First-principles data

At the DFT-PBE level, Mg2O5Zn3 [R3m, rhombohedral] shows a formation energy of -1.9 eV per atom.

According to DFT (r2SCAN), S2Se2SiSn [C2, monoclinic] (remark: doubtful: it includes the strain energy of another functional's geometry) has a formation energy of -0.5 eV per atom.